Computed values

the aqueous cleavage of the Si-O bond of Si(OH)3-OSiH3 (a cluster model of SiO2) by F⁻, 4 further explicit waters, etchant at 1 mol/L, associative path by DLPNO-CCSD(T)/CBS//B3LYP-D4 plus ωB97M-V/SMD solvation (remark: this method missed its lab check) -> Gibbs free energy of the reactant complex relative to the separated reactants at 25 °C 13.1 kJ mol⁻¹, ΔG‡(TS1) vs. separated reactants (Si–F formation, 25 °C) 41.6 kJ mol⁻¹, free energy ΔG of the reaction intermediate referenced to infinitely separated reactants (adduct, 25 °C) 22.4 kJ mol⁻¹, G_rel(TS2) at 25 °C (Si–O bond rupture, isolated reactants = 0) 59.7 kJ mol⁻¹, Gibbs free energy of the product complex relative to the separated reactants at 25 °C 25.3 kJ mol⁻¹
bare Ru(0001), reaction nPrCOOH → C4H7O2* + H* (by O-H scission; nPrCOOH = butanoic acid), 1.01 nm² cell by rev-vdW-DF2//r2SCAN+rVV10 (remark: r2SCAN+rVV10 missed its lab check on barriers) -> barrier height measured from the adsorbed state 0.39 eV, TS energy relative to separated reactants -0.66 eV